First-principles data

Within RPBE-D3//r2SCAN+rVV10, AlMe3 adsorbed on bare monoclinic WO3(001) (coverage 0.92 per nm², intact) (remark: not checked against measurements; the gap nearly closes, so it's sensitive to the cell and method; counts from the monomer, though the vapour can be largely dimers; at best metastable, as a reacted form is lower in r2SCAN+rVV10) is found to have an adsorption energy, negative when adsorption is favourable of -0.87 eV.
Within r2SCAN+rVV10, SiMe3(NHSiMe3) adsorbed on amorphous Al2O3 with 7.2 OH per nm² (undissociated, 0.45 molecules/nm²) (remark: not checked against measurements; one small patch, and a learned potential made the glass; the surface is metastable, as it has a lower form) is found to have an adsorption energy, negative when adsorption is favourable of -1.08 eV.
CH3NH2 adsorbed on Si-terminated MnP-type RhSi(011) (axes b < a < c) was studied in RPBE//rev-vdW-DF2 (remark: the same calculation in rev-vdW-DF2 missed its lab check), where its surface binding energy of the adsorbate, E$_{b}$ (negative if bound) equals -0.82 eV and its energy of formation from CH$_{4}$(g), NH$_{3}$(g) and H$_{2}$(g) equals 0.34 eV.
Within HSE06-D3//r2SCAN+rVV10, SiH2(NHtBu)2 adsorbed on Ge(100)-(2×1), with one H on each dimer atom (undissociated, 0.39 molecules/nm²) (remark: not checked against measurements) is found to have an adsorption energy, negative when adsorption is favourable of -0.71 eV.
tricarbonyl(2,3-dimethylbutadiene)ruthenium adsorbed on bare TiN(100) (coverage 0.86 per nm², intact) was studied in r2SCAN+rVV10 in VASP (remark: this method missed its lab check), where its adsorption energy, negative when adsorption is favourable equals -1.82 eV.
N$_{2}$O on an unpassivated Si$_{0.5}$Ge$_{0.5}$(100) film surface, buckled dimers, primitive (2×2) reconstruction (undissociated, 0.82 molecules/nm²) was studied in r2SCAN+rVV10 (remark: this method missed its lab check; one random arrangement of the alloy; at best metastable, as a reacted form is lower in r2SCAN+rVV10), where its adsorption energy, negative when adsorption is favourable equals -0.32 eV.
Within rev-vdW-DF2, AlBrI$_{2}$ on Al-terminated Al$_{3}$Ti(110) (remark: this method missed its lab check) is found to have a surface binding energy of the adsorbate, E$_{b}$ (negative if bound) of -2.37 eV and a formation energy taking Al(s), HBr(g), HI(g) and H$_{2}$(g) as the reference states of -5.17 eV.
Within rev-vdW-DF2, HF adsorbed on Mo(110) with an O precoverage of 10.7 nm⁻² (surface cell area 1.12 nm²) (remark: this method missed its lab check on clean surfaces; the layer has a lower arrangement that the search missed) is found to have a surface binding energy of the adsorbate, E$_{b}$ (negative if bound) of -0.41 eV and an adsorption energy relative to that on the clean surface (positive = destabilized) of -0.09 eV.
Within rev-vdW-DF2//r2SCAN+rVV10, Sn(NMe2)4 adsorbed on bare MgO(100) (undissociated, 0.71 molecules/nm²) (remark: not checked against measurements) is found to have an adsorption energy, negative when adsorption is favourable of -1.41 eV.
Within ωB97M-V//r2SCAN+rVV10, pyridine adsorbed on bare β-Si3N4(0001) (coverage 0.67 per nm², intact) (remark: not checked against measurements; the surface is metastable, as it has a lower form) is found to have an adsorption energy, negative when adsorption is favourable of -5.31 eV.
Within r2SCAN+rVV10, BCl3 adsorbed on amorphous SiO2 with 4.1 F per nm² (coverage 0.69 per nm², intact) (remark: not checked against measurements; one small patch, and a learned potential made the glass; the surface is metastable, as it has a lower form; at best metastable, as a reacted form is lower in r2SCAN+rVV10) is found to have an adsorption energy, negative when adsorption is favourable of -0.49 eV.
ZnEt2 adsorbed on fluorinated bixbyite Y2O3(111), with 3.1 bridging F per nm² (coverage 0.52 per nm², intact) was studied in HSE06-D3//r2SCAN+rVV10 (remark: not checked against measurements), where its adsorption energy, negative when adsorption is favourable equals -1.49 eV.
ZrCl4 adsorbed on bare hexagonal La2O3(0001) (coverage 0.83 per nm², intact) was studied in ωB97M-V//r2SCAN+rVV10 (remark: not checked against measurements), where its adsorption energy, negative when adsorption is favourable equals -2.99 eV.
Within optB88-vdW//rev-vdW-DF2, PF$_{3}$* on Al-terminated RuAl(100) precovered with 7.4 Al*/nm² (surface cell area 1.07 nm²) (remark: the same calculation in rev-vdW-DF2 missed its lab check on clean surfaces) is found to have a surface binding energy of the adsorbate, E$_{b}$ (negative if bound) of -0.68 eV.
Within HSE06-D3//r2SCAN+rVV10, TiF$_{4}$ adsorbed on hydroxylated anatase TiO$_{2}$(001) with 4.7 × 10¹⁴ terminal OH per cm² (undissociated, 0.78 molecules/nm²) (remark: not checked against measurements; partly dissociated, with a bond stretched by over 18%; the real surface's reconstruction is left out) is found to have an adsorption energy, negative when adsorption is favourable of -1.30 eV.
cyclo[C(CH$_{2}$CH$_{3}$)(SiH$_{3}$)CHCHCHCH] adsorbate on the Ni-terminated δ-Ni$_{2}$Si(100) facet (axes b < a < c) was studied in r2SCAN+rVV10//rev-vdW-DF2 (remark: the same calculation in rev-vdW-DF2 missed its lab check), where its surface binding energy of the adsorbate, E$_{b}$ (negative if bound) equals -3.50 eV and its energy of formation from CH$_{4}$(g), SiH$_{4}$(g) and H$_{2}$(g) equals 4.67 eV.
Within rev-vdW-DF2//r2SCAN+rVV10, Hf(OEt)4 adsorbed on Si(100)-(2×1), with one OH and one H on each dimer, and every OH on the same side of the row (undissociated, 0.42 molecules/nm²) (remark: not checked against measurements; partly dissociated, with a bond stretched by over 18%; counts from the monomer, though the vapour can be largely dimers; a bond of the surface opens) is found to have an adsorption energy, negative when adsorption is favourable of -1.32 eV.
Within HSE06-D3//r2SCAN+rVV10, Ru(EtCp)2 adsorbed on bare amorphous InGaZnO4 (undissociated, 0.86 molecules/nm²) (remark: not checked against measurements; one small patch, and a learned potential made the glass; a bond of the surface opens) is found to have an adsorption energy, negative when adsorption is favourable of -1.83 eV.
SiClI$_{3}$ on Si-terminated Mo$_{3}$Si(110) was studied in optB88-vdW//rev-vdW-DF2 (remark: the same calculation in rev-vdW-DF2 missed its lab check; some starts fell apart, so it may be short-lived), where its surface binding energy of the adsorbate, E$_{b}$ (negative if bound) equals -2.43 eV and its E$_{f}$ (vs. HCl(g), SiH$_{4}$(g), HI(g), H$_{2}$(g)) equals -5.27 eV.
Within RPBE//rev-vdW-DF2, NH3 adsorbed on Ru(0001) precovered with 2.0 tmm per nm² (1.02 nm² cell, tmm: trimethylenemethane) (remark: the same calculation in rev-vdW-DF2 missed its lab check on clean surfaces) is found to have a surface binding energy of the adsorbate, E$_{b}$ (negative if bound) of -0.32 eV and an adsorption energy relative to that on the clean surface (positive = destabilized) of 0.32 eV.
Mo(NtBu)2(NMe2)2 adsorbed on amorphous HfO2 with 6.7 OH per nm² (coverage 0.42 per nm², intact) was studied in rev-vdW-DF2//r2SCAN+rVV10 (remark: not checked against measurements; one small patch, and a learned potential made the glass; at best metastable, as a reacted form is lower in r2SCAN+rVV10), where its adsorption energy, negative when adsorption is favourable equals -1.23 eV.
CH3CH2SH on pristine AlN(10$\bar{1}$0) (undissociated, 1.08 molecules/nm²) was studied in ωB97M-V//r2SCAN+rVV10 (remark: not checked against measurements; at best metastable, as a reacted form is lower in r2SCAN+rVV10), where its adsorption energy, negative when adsorption is favourable equals -1.41 eV.
Within r2SCAN+rVV10//rev-vdW-DF2, Sc(acac)3 adsorbed on Sc/Si-terminated ScSi(010) (axes c < a < b) (acac: acetylacetonate) (remark: the same calculation in rev-vdW-DF2 missed its lab check; the program warned about an electronic state) is found to have a surface binding energy of the adsorbate, E$_{b}$ (negative if bound) of -5.61 eV and a formation energy taking Sc(s), CH$_{4}$(g), H$_{2}$O(g) and H$_{2}$(g) as the reference states of 6.25 eV.
HF adsorbed on bare Ta(110) (coverage 0.81 per nm², intact) was studied in vdW-DF2 (remark: the same calculation in r2SCAN+rVV10 missed its lab check; at best metastable, as a reacted form is lower in r2SCAN+rVV10), where its adsorption energy, negative when adsorption is favourable equals -0.21 eV.
Within rev-vdW-DF2, the H$_{2}$/NiSi(111) adsorption system (Ni/Si-terminated, precovered with 2.6 Si atoms nm⁻²) (surface cell area 1.16 nm²) (remark: this method missed its lab check on clean surfaces) is found to have a surface binding energy of the adsorbate, E$_{b}$ (negative if bound) of -0.06 eV and an adsorption energy relative to that on the clean surface (positive = destabilized) of 0.01 eV.
Within vdW-DF2, octafluorocyclobutane adsorbed on Ir(111), with a quarter layer of O in fcc hollows (2×2) (undissociated, 0.98 molecules/nm²) (remark: not checked against measurements) is found to have an adsorption energy, negative when adsorption is favourable of -0.37 eV.
Within optB88-vdW//rev-vdW-DF2, N2H4 adsorbed on Rh(111) precovered with 6.0 Cl per nm² (1.01 nm² cell) (remark: the same calculation in rev-vdW-DF2 missed its lab check on clean surfaces) is found to have a surface binding energy of the adsorbate, E$_{b}$ (negative if bound) of -1.83 eV and an adsorption energy relative to that on the clean surface (positive = destabilized) of -0.31 eV.
Within RPBE//rev-vdW-DF2, N$_{2}$O on Pt(111) (remark: the same calculation in rev-vdW-DF2 missed its lab check) is found to have a surface binding energy of the adsorbate, E$_{b}$ (negative if bound) of 0.28 eV and an energy of formation from NH$_{3}$(g), H$_{2}$O(g) and H$_{2}$(g) of 4.65 eV.
MeSH adsorbed on a free monolayer of MoS2 (undissociated, 0.72 molecules/nm²) was studied in HSE06-D3//r2SCAN+rVV10 (remark: not checked against measurements), where its adsorption energy, negative when adsorption is favourable equals -0.40 eV.
Within rev-vdW-DF2, MoF$_{6}$ adsorbed on the Mo-precovered (19.4 nm⁻²), Si-terminated (112) surface of tetragonal MoSi$_{2}$ (surface cell area 1.24 nm²) (remark: this method missed its lab check on clean surfaces; the surface itself rearranges; the layer rearranges into a lower form than its reference; an adsorbed state may be short-lived) is found to have a surface binding energy of the adsorbate, E$_{b}$ (negative if bound) of -5.35 eV.
Within optB88-vdW//rev-vdW-DF2, TiCl$_{4}$(ads) on TiSi$_{2}$(111) (C54 phase, Si termination) with a precoverage of 8.8 Si/nm² (surface cell area 1.36 nm²) (remark: the same calculation in rev-vdW-DF2 missed its lab check on clean surfaces) is found to have a surface binding energy of the adsorbate, E$_{b}$ (negative if bound) of -0.65 eV and an adsorption energy relative to that on the clean surface (positive = destabilized) of 0.14 eV.
CH3N(CH3)CH2C(CH3)O adsorbed on Al-terminated θ-CuAl2(001) was studied in rev-vdW-DF2 (remark: this method missed its lab check), where its surface binding energy of the adsorbate, E$_{b}$ (negative if bound) equals -2.92 eV and its E$_{f}$ (vs. CH$_{4}$(g), H$_{2}$O(g), NH$_{3}$(g), H$_{2}$(g)) equals 2.50 eV.